Calculated properties

Formula  Symmetry  Case  Theory  Remark  Result
the reaction SiH4* → SiH3* + H* on Mo(321) precovered with 10.8 F per nm²  -  1.11 nm² cell  harmonic transition-state theory on rev-vdW-DF2  this method missed its lab check on clean surfaces' barriers; the layer rearranges into a higher form than its reference, and a lower one may exist; an adsorbed state may be short-lived; it may split as it lands; the saddle has no imaginary mode on a rigid slab  log10(kf/s⁻¹) at 200 °C 11.4; log10(kf/s⁻¹) at 300 °C 11.6; log10(kf/s⁻¹) at 400 °C 11.8
a-In-Ga-O (cation ratio In:Ga = 1:5)  -  O atom (bonded to 3 Ga; 2.71 Å from the defect) at an O vacancy holding one H (charge +1; as H on metal; the missing O was bonded to 4 Ga; nearest metals Ga at 1.9 Å, Ga at 2.1 Å, Ga at 2.5 Å, Ga at 2.7 Å and Ga at 3.0 Å)  HSE06 on r2SCAN geometries  such values missed their lab check; a learned potential made the glass; the structure isn't a minimum in HSE06; includes a lasting rearrangement of the glass  ¹⁷O quadrupolar coupling constant C_Q 7.35 MHz
pre-reaction complex of the gas-phase silylation ScCl3 + Si2Cl6 → Sc(SiCl3)Cl2 + SiCl4  -  S = 0  r2SCAN-D4//ωB97X-D3(BJ)  not checked against measurements  relative enthalpy ΔH at 298 K (isolated reactants taken as zero) -52.4 kJ mol⁻¹
a CuInP2S6-type monolayer of CuLaP2Se6  -  relaxed from a polar start, dipole pointing up  GGA-PBEsol  the same calculation in r2SCAN+rVV10 missed its lab check; another form is lower than the polar one  height of the mobile cation above the layer's middle 1.191 angstrom
clean Ge(001)-2x1  -  reaction GeH4(g) → GeH3* + H* (dissociative adsorption; GeH3 goes to the B atom and H to the Ge atom) at the two atoms of one dimer (bare Ge and bare B), in-plane supercell area 2.56 nm²  r2SCAN+rVV10  the saddle may be that of another motion  difference in zero-point energy between the transition state and the adsorbed state -0.02 eV; zero-point energy correction to the transition-state energy relative to the separated reactants -0.01 eV
(CH3)2NNH2* → N(CH3)2* + NH2* on PF3-precovered Ru(0001) (2.9 PF3/nm²)  -  slab cell with a surface area of 1.02 nm²  r2SCAN+rVV10//rev-vdW-DF2  the same calculation in rev-vdW-DF2 missed its lab check on clean surfaces' barriers  activation energy from the adsorbed reactant 0.57 eV; change in apparent activation energy relative to the clean surface, both measured from the gas phase -0.15 eV
H/Ge(100)-(2×1) (1 ML, one H per dimer atom)  -  O atom (in Cl2MoO2; bonded to Mo) of reacted MoO2Cl2 (inserted into a surface Ge-Ge bond), surface coverage 0.78 nm⁻²  r2SCAN ΔSCF on r2SCAN+rVV10 geometries  not checked against measurements; other products may be lower  initial-state contribution to the oxygen 1s chemical shift from oxygen bonded to molybdenum in MoO2Cl2 vapour -0.49 eV
wurtzite AlN with Ga on 8.33% of the cation sites and Y on 8.33% of the cation sites  -  stress-free, one quasi-random Al40Ga4Y4N48 cell, uniform polarization reversal through the layered hexagonal structure  GGA-PBEsol  the same calculation in r2SCAN+rVV10 missed its lab check; real films switch at far lower fields  theoretical intrinsic coercivity from the steepest slope of the polarization-reversal path, forward 26.5 MV/cm; ideal coercive field from the steepest point of the switching energy profile, backward 26.7 MV/cm
w-AlN  -  Y-on-Al substitution paired with an Al vacancy defect, charge -2, spin 1/2, about Cs symmetry, nucleus: N with 3 Al at 1.80 to 1.82 Å, 3.44 Å from the atom with the most spin, mean of 2 alike  HSE  -  ¹⁴N isotropic hyperfine coupling constant 1.52 MHz; ¹⁴N dipolar HFCC A_dip (A∥ = A_iso + 2A_dip) 0.92 MHz; ¹⁴N nuclear quadrupole coupling constant -0.64 MHz; η 0.52; site spin magnetisation (Voronoi-cell integration) 0.016 electrons; atomic s spin population ρs (PAW sphere) 0.001 electrons
a-InGaZnO (In:Ga:Zn = 1:3:6)  -  O atom (bonded to 1 In and 3 Zn; 3.12 Å from the defect) at an O vacancy with one H 4.2 Å away (charge -1; as H on metal; the missing O was bonded to 1 Ga and 3 Zn; the metals nearest to the vacant site are Zn at 1.4 Å, Zn at 1.4 Å, Zn at 1.6 Å, Zn at 3.4 Å and Zn at 3.4 Å)  HSE06 on r2SCAN geometries  such values missed their lab check; a learned potential made the glass; metals trap two of the electrons, and in HSE06 such forms are almost never as stable as charge +1  ¹⁷O quadrupolar coupling constant C_Q 2.37 MHz
ZrSi2  Cmcm, orthorhombic  freestanding 1.73-nm-thick (010)-oriented thin film, 11 atomic layers, Si termination top and bottom, bulk-truncated d12(Si–Zr) = 2.14 Å  PBEsol on rescaled r2SCAN geometries  -  Fermi-level DOS per atom 0.489 states/(eV atom)
AuAl2  Fm-3m  interstitial Ar, another low site, Ar takes a site of Al and pushes that atom out, Ar next to 4 Au and 7 Al, host Al displaced off the lattice sites, 0.39 Å from the nearest ideal Al site  r²SCAN  rough, from a coarse k-mesh  trace of the relaxation volume tensor 22.7 Å³